First-principles data

r²SCAN on r²SCAN+rVV10 geometries predicts that a surface Ti atom (bonded to 8 Si, and to Br of the adsorbate; level with the adsorbate-free surface's top heavy atom) beside intact adsorbed HBr on pristine (001) facet of C54-type TiSi₂ (coverage 0.64 per nm²) (remark: the thin slab distorts; the surface is metastable, as it has a lower form; at best metastable, as a reacted form is lower) has a ground-state partial charge on Ti from Bader analysis of 1.25 e and an atoms-in-molecules (AIM) charge on Ti with the core vacancy present and its charge counted of 0.84 e.